Calculated properties

[DFT-r2SCAN] Hf8N5 [P-4m2, #115], (1 0 0) slab: surface energy σ = 1.78 J m-2
[DFT-r2SCAN] Sc2ZrN [Immm], (105) surface: work function Φ = 2.92 eV
[r²SCAN+rVV10] TbBr [R-3m, #166] (remark: 4f levels left out): computed bandgap energy = 0.64 eV
[DFT-HSE06] zircon-type LuVO4 [I41/amd]: computed bandgap energy = 4.59 eV; vs measured: band gap 3.8 eV (single crystal)